First-principles data

crystal & symmetry & system & method & result \\
\hline
Mg$_{3}$Zn$_{5}$S$_{4}$Se$_{4}$ & Pm & +1.5% axial strain along [010] at fixed cross-section & GGA-PBEsol & average nearest-neighbour interatomic distance 2.396 Å; distance from selenium to the closest atom in its first coordination shell 2.432 Å; maximum first-shell bond length around selenium 2.565 Å \\
BaSnBr$_{4}$ & P4/nmm & keeping the PbSnBr$_{4}$ lattice & rVV10 & average nearest-neighbour interatomic distance 3.002 Å; average Ba-site bond length (13 nearest neighbors) 3.683 Å \\